formula & symmetry & system & theory & remark & result \\
\hline
FeSi-type PdGa & - & geometry optimized at the r²SCAN level & HSE & - & ρ₀λ figure of merit in the constant-mean-free-path approximation 15.9 ×10⁻¹⁶ Ω m² \\
clean Ru(0001) & - & reaction [C4H9S]* + HfCp2Cl2 → Cl* + [C4H9S]Hf(C5H5)2Cl (HfCp2Cl2 = dichlorobis(cyclopentadienyl)hafnium) at a full inhibitor layer of butanethiol (bound by BuSH → C4H9S* + ½ H2; 5.7 per nm²), 1.57 nm² supercell, gas pressure 10 Pa & transition-state theory on rev-vdW-DF2//r²SCAN+rVV10 & not checked against measurements; from a constrained structure, not a true saddle; with estimated vibrations & log10(k/s⁻¹) from the adsorbed state at 250 °C -63.8 \\
amorphous InGaZnO$_{4}$ with a low mass density of 5.24 g cm⁻³ & - & Ga atom (bonded to 4 O at 1.86 to 1.93 Å), defect-free, melt-quenched sample 5 & HSE06 on r²SCAN geometries & such values missed their lab check; a learned potential made the glass & NQCC C_Q for Ga-71 23.5 MHz \\
α-cristobalite SiO2(101) with 4.9 single silanols per nm² & - & N atom (in a molecule with no bond to the surface; bonded to 2 C and Si; accepting an H bond from O) of intact adsorbed SiMe3(NEt2), coverage 0.61 per nm² & HSE06 ΔSCF on r²SCAN+rVV10 geometries & not checked against measurements & core-level N 1s binding-energy shift (relative to N bonded to 2 C and Si in gaseous SiMe3(NEt2)) 0.59 eV \\
intermediate in the aqueous cleavage of the Si-O bond of Si(OH)3-OSO2OH (a cluster model of SiO2 in sulfuric acid) by acid hydrolysis with H3O⁺ & - & 3 further explicit waters, etchant at 1 mol/L, associative path; at this point: adduct & ωB97M-V/SMD//B3LYP-D4 & - & WBI of the Si–O bond to the leaving group 0.56; IAO charge on the central Si atom 1.91 e; IAO-derived partial atomic charge on the O being displaced -0.95 e \\
fluorinated β-Ga$_{2}$O$_{3}$(010) with 11.6×10¹⁴ F/cm² & - & reaction Ga(CH3COO)2* + F* + CH3COOH(g) → Ga(CH3COO)3* + HF(g) at a top Ga atom (originally bonded to 3 F and 2 O), lateral cell area of 1.37 nm² & HSE06-D3(BJ)//r²SCAN+rVV10 & not checked against measurements; a state may be metastable; the surface is metastable, as it has a lower form & ligand-uptake reaction energy 0.27 eV \\
a-HfO$_{2}$ slab with 6.7 surface OH per nm² & - & reaction [C4H9S]* + Hf(MeCp)2Me(OMe) → Me* + [C4H9S]Hf(MeCp)2(OMe) (Hf(MeCp)2Me(OMe) = methoxo(methyl)bis(methylcyclopentadienyl)hafnium) at a full inhibitor layer of butanethiol (bound by BuSH + OH* → C4H9S* + H2O; 3.3 per nm²), less one molecule per cell,, 1.19 nm² supercell, gas pressure 10 Pa & transition-state theory on HSE06-D3(BJ)//r²SCAN+rVV10 & not checked against measurements; one patch of a glass that a learned potential made; with estimated vibrations & log10 of the net turnover frequency in s⁻¹ at 150 °C, neglecting competing reactions -16.4; log10 of the net turnover frequency in s⁻¹ at 250 °C, neglecting competing reactions -12.5; log10 of the net turnover frequency in s⁻¹ at 350 °C, neglecting competing reactions -9.9 \\
RuCp2 adsorbed on Si(100)-(2×1), with one H on each dimer atom & - & molecularly adsorbed at 0.85 per nm² & RPA+rSE@PBEsol//r²SCAN+rVV10 & not checked against measurements & adsorbate binding energy E$_{b}$ (more negative = stronger binding) -0.53 eV \\
titanium-doped wurtzite GaN (18.8% of the cation sites) with 6.25% compensating cation vacancies & - & zero stress, single Ga$_{36}$Ti$_{9}$N$_{48}$ SQS, monodomain state & r²SCAN & the same calculation in r2SCAN+rVV10 missed its lab check & d33 4.5 pm/V; d31 -1.7 pm/V; d15 -1.8 pm/V; effective thin-film piezoelectric constant d33,f, clamped in plane, along c 3.39 pm/V \\
V_O + H near the interface of a-SiO$_{2}$ on a-InGaZnO$_{4}$ & - & within non-crystalline SiO$_{2}$, 5.6 Å from interface no. 1 & HISS & one site in one model; one charge is only metastable; the passivant doesn't stay bonded at the defect; an unsure charge correction; its depth differs with its charge; the same calculation in HSE06 missed its lab check & defect level (+3/+2) above E$_{V}$ of a-InGaZnO$_{4}$ 4.05 eV \\
wurtzite AlN with 8.33% Gd on the cation sublattice & - & zero pressure, one Al$_{44}$Gd$_{4}$N$_{48}$ SQS & r²SCAN & not checked against measurements & a-axis lattice constant 3.173 Å; c-axis lattice constant 5.043 Å \\
h-BN-like Al$_{0.75}$Sc$_{0.25}$N with 18.8% Zr and 6.25% compensating vacancies on the cation sublattice, constrained to be planar & - & zero pressure, one Al$_{24}$Sc$_{12}$Zr$_{9}$N$_{48}$ SQS & LDA & not checked against measurements & a-axis lattice constant 3.473 Å; c-axis lattice constant 4.350 Å \\
amorphous Si$_{3}$N$_{4}$ surface terminated with 4.3 NH$_{2}$ and 4.3 NH per nm² & - & etch step (*N)3Si(NH2) + HF(g) + H2O(g) → (*N)3SiF + H2O(g) + NH3(g) (HF replacing NH2, with H2O as the proton's relay), Si site with initial Si-N bond lengths of 1.72, 1.75, 1.77 and 1.77 Å, cleavage of the 1.72 Å bond, 1.16 nm² surface cell & r²SCAN+rVV10 & not checked against measurements; one patch of a glass that a learned potential made; one site of one small amorphous model; the surface is metastable, as it has a lower form & energy change on co-adsorbing the two unreacted molecules (negative means bound) -1.69 eV \\
the gas-phase dissociation WH2F3 → WHF3 + H & - & - & CCSD(T)//ωB97X-D3(BJ) & not checked against measurements & BDE at 0 K 2.14 eV \\
amorphous Ga-Zn oxide (Ga:Zn = 1:5) & - & O vacancy (charge +1; the missing O was bonded to 1 Ga and 2 Zn; nearest metals Zn at 1.5 Å, Zn at 1.8 Å, Ga at 2.9 Å, Zn at 3.0 Å and Zn at 3.5 Å) & LAK on r²SCAN geometries & not checked against measurements; a learned potential made the glass; it may ionize in a larger cell; this form is never the stable one in HSE06 & standard deviation of the complete electron paramagnetic resonance line shape from hyperfine coupling to indium, gallium and hydrogen nuclei 7.3 mT; square root of the second central moment of the full EPR spectrum due to In, Ga and H hyperfine interactions without the nucleus contributing most 2.8 mT; participation ratio (PR) of the spin density as a fraction of a roughly 150-atom cell 0.054 \\
Os$_{2}$Al$_{3}$ & I4/mmm & anti-site disordering, long-range order parameter 0.75, where 1 is ordered and 0 random, begun with parallel moments & r²SCAN on PBEsol geometries & this functional tends to overestimate metals' moments & N(E$_{F}$) 0.31 states/(eV atom); excess energy per atom over the defect-free crystal 0.184 eV per atom \\
gas-phase reaction GaH2(vinyl) → GaH2 + vinyl & - & - & a collision-limit estimate on PBE0-D3(BJ) & not checked against measurements & log10 of an upper bound on the high-pressure rate constant in s⁻¹ at 200 °C -19.5; log10 of an upper bound on the high-pressure rate constant in s⁻¹ at 300 °C -12.9; log10 of an upper bound on the high-pressure rate constant in s⁻¹ at 400 °C -8.3 \\
Mo(110) with 3.6 I per nm² on its terrace & - & etch step *MoI3 + *I → MoI4(g) (the Mo is an adatom, and takes I from the terrace), 1.12 nm² cell & transition-state theory on r²SCAN+rVV10 & not checked against measurements; the products lie above the transition state & decimal logarithm of the rate constant for surmounting the barrier (s⁻¹) at T = 25 °C 8.7; decimal logarithm of the rate constant for surmounting the barrier (s⁻¹) at T = 250 °C 10.3; decimal logarithm of the rate constant for surmounting the barrier (s⁻¹) at T = 600 °C 11.2 \\
an isolated pair of neutral V and Sr atoms & - & lowest electronic state found, spin-unrestricted & scalar-relativistic CCSD(T) & unlike r2SCAN's & net unpaired electron count at an internuclear distance of 1.4 Å 1; net unpaired electron count at an internuclear distance of 1.5 Å 1 \\
Ge & - & point defect Ag$_{\mathrm{Ge}}$, total magnetic moment 2 μB for q = -1 and 1 μB for q = -2 & DD-r²SCAN & the spin is unsure; such barriers missed their lab check, and real ones can be far lower & nonradiative electron capture barrier in the Marcus approximation, charge state -1 before capture 0.05 eV; non-radiative hole-capture barrier by Marcus theory, starting from charge state -2 0.79 eV \\
gas-phase dissociation ZrCpF3 → ZrF3 + Cp & - & - & r²SCAN-D4//ωB97X-D3(BJ) & not checked against measurements & BDE at 0 K 4.01 eV \\
the reaction CH3N(C)CH2CNCH3* → CH3N(C)CH2CNCH2* + H* on Co(0001) & - & - & RPBE//rev-vdW-DF2 & - & activation energy from the adsorbed reactant 1.30 eV \\
bare TiN(100) & - & etch step *Ti + *NH2 + HCl(g) → *Ti-Cl + NH3(g) (HCl turning NH2 into NH3; once the site has reacted with 2 HCl), 1.16 nm² cell & RPBE//r²SCAN+rVV10 & not checked against measurements; a better way to the gas may need less; its electronic state is in doubt & desorption energy of the volatile product 0.80 eV \\
dissociation of BHN(C(CH$_{3}$)(NCH$_{3}$))(CH$_{3}$)* into Me-amd* and BH* on Ir(111) & - & Me-amd: N,N'-dimethylacetamidinate & harmonic transition-state theory on r²SCAN+rVV10//rev-vdW-DF2 & the same calculation in rev-vdW-DF2 missed its lab check on barriers & log10 k$_{f}$(200 °C) in s⁻¹ 7.4; log10 k$_{f}$(300 °C) in s⁻¹ 8.7; log10 k$_{f}$(400 °C) in s⁻¹ 9.6; log₁₀(k_−1/s⁻¹), reverse step, per site with θ = 1 for each reacting adsorbate, T = 300 °C 8.0 \\
clean Al(111) & - & surface Al atom (bonded to 9 Al, and to C of the adsorbate; 0.1 Å above the adsorbate-free surface's top heavy atom) beside intact adsorbed CO, adsorbed at a surface density of 0.91 × 10¹⁴ per cm² & r²SCAN ΔSCF on r²SCAN+rVV10 geometries & its lab check passed, but had no case like this & Al 2p3/2 core-level binding energy (CLBE, Fermi-level reference, aligned to one measured peak) 72.91 eV; Al 2p3/2 CLS relative to the substrate component 0.26 eV; Al 2p3/2 initial-state shift vs. the substrate line 0.17 eV; screening component of the substrate-referenced aluminum 2p3/2 binding-energy shift 0.09 eV \\
ZnTe & F-43m & Li interstitial at the (111) intrinsic stacking fault, q = +1 & r²SCAN & not checked against measurements & minimum segregation energy over sites in the planar fault, for the side of the polar fault on which the defect has the lower energy, negative if bound to the fault -0.035 eV \\
second intermediate in the aqueous cleavage of the Si-N bond of Si(OH)3-NH2 (a cluster model of silicon nitride) by F⁻ & - & 1 further explicit water, etchant at 1 mol/L, associative path; at this point: adduct & ωB97M-V/SMD//B3LYP-D4 & - & WBI of the Si–N bond to the leaving group 0.42; IAO charge on the central Si atom 1.89 e; IAO-derived partial atomic charge on the N being displaced -0.79 e; Wiberg bond order of the new Si–F bond 0.49 \\
antipolar orthorhombic (Pbca) Hf$_{0.5}$Zr$_{0.5}$O$_{2}$ doped with 6.25 cat.% Sc, charge-compensated by oxygen vacancies on 1.56% of the O sites & - & epitaxially strained to the (001) plane of the polar phase at -3% biaxial strain, in its own lowest-energy orientation, single Hf$_{15}$Zr$_{15}$Sc$_{2}$O$_{63}$ SQS & r²SCAN & not checked against measurements & energy above the polar Pca2_1 film -82.2 meV per formula unit \\
YPdSi & Pmmn & r2SCAN-relaxed structure, a < c < b & HSE & - & ballistic-limit conductance per cross-sectional area, current crossing the (001) plane 0.198 ×10¹⁵ S/m²; ballistic-limit conductance per cross-sectional area, current crossing the (100) plane 0.382 ×10¹⁵ S/m²; ballistic-limit conductance per cross-sectional area, current crossing the (010) plane 0.276 ×10¹⁵ S/m²; ballistic-limit conductance per cross-sectional area, current crossing the (110) plane 0.370 ×10¹⁵ S/m²; ballistic-limit conductance per cross-sectional area, current crossing the (101) plane 0.345 ×10¹⁵ S/m²; ballistic-limit conductance per cross-sectional area, current crossing the (011) plane 0.238 ×10¹⁵ S/m² \\
SiMe3(NHSiMe3) adsorbed on a free monolayer of h-BN & - & coverage 0.74 per nm², intact & ωB97M-V//r²SCAN+rVV10 & not checked against measurements & adsorbate binding energy E$_{b}$ (more negative = stronger binding) -0.60 eV \\
InF$_{3}$ (01-12) surface & - & reaction In* + F* + HCOOH(g) → In(HCOO)* + HF(g) at a top In atom (originally bonded to 6 F), lateral cell area of 1.17 nm² & RPBE//r²SCAN+rVV10 & not checked against measurements & ligand-uptake reaction energy -0.30 eV \\
amorphous Al$_{2}$O$_{3}$ surface with OH at an areal density of 7.2 nm⁻² & - & Cl atom (in C2H6ClSi; bonded to Si) of reacted SiMe2Cl2 (split into C2H6ClSi (on O) and Cl (with no bond to the surface)), adsorbed at a surface density of 0.90 × 10¹⁴ per cm² & r²SCAN ΔSCF on r²SCAN+rVV10 geometries & not checked against measurements; one small patch, and a learned potential made the glass; the surface is metastable, as it has a lower form; other products may be lower & core-level Cl 2p3/2 binding-energy shift (relative to Cl bonded to Si in gaseous SiMe2Cl2) -0.88 eV; initial-state part of the Cl 2p3/2 shift (relative to Cl bonded to Si in gaseous SiMe2Cl2) -0.21 eV; final-state (screening) part of the Cl 2p3/2 shift (relative to Cl bonded to Si in gaseous SiMe2Cl2) -0.67 eV \\